Simulation summary

1. Ta<sub>5</sub>Ru (C2/m): PET-OMAD-S (machine-learned potential) V/N 16.9 Å3/atom
2. MoFe<sub>3</sub>Co (Cm): DFT-PBEsol formation energy per atom 0.06 eV per atom